Calculated properties

crystal, case, method, calculated initial band gap Eg of the thin slab with its surface states [eV], energy of the slab's highest occupied state with respect to vacuum prior to reaction [eV], E_LUMO of the slab vs. vacuum (before the step) [eV], "calculated band gap of the thin slab after the reaction step (surface states included, any gas-phase product removed) [eV]", position of the slab's highest filled level on the vacuum scale following the reaction and release of any volatile product [eV], "lowest unoccupied orbital energy of the slab on the vacuum scale after the step, once any gaseous product has left [eV]"
β-Si₃N₄(0001) surface with 6.0 NH₂/nm² and 6.0 NH/nm², "reaction N-H* + Si3H8 → N-SiH2(SiH3)* + SiH4 (first ligand exchange), simulation cell of area 1.50 nm²", HSE06-D3(BJ)//r²SCAN+rVV10, 4.14, -4.87, -0.73, 4.40, -5.24, -0.84